DFT results

When TiSi2(C54)(001), rearranged from the bare surface, at 15.3 adsorbed Br per nm² (simulation cell with a 1.57 nm² cross-section parallel to the surface) is calculated with r²SCAN+rVV10 (remark: a lower structure may exist; a rebuilt layer, which a real surface needn't reach; from a provisional projection; r2SCAN+rVV10's magnetism here may be an artefact), the mean ICOHP of the intact back bonds to Si before the modification (lifted surface Si bonded to 2 Br of the added atoms) is -5.11 eV and the mean ICOHP of the intact back bonds to Si after the modification (lifted surface Si bonded to 2 Br of the added atoms) is -5.17 eV.

We ran r²SCAN+rVV10 on a rearranged form of bare β-Si3N4(0001), after adsorbing 18.7 H per nm² (1.50 nm² cell) (remark: a rebuilt layer, which a real surface needn't reach; from a provisional projection) and found that its mean ICOHP of the intact back bonds to Si before the modification (surface N bonded to 1 H of the added atoms) is -8.43 eV and its mean ICOHP of the intact back bonds to Si after the modification (surface N bonded to 1 H of the added atoms) is -8.31 eV.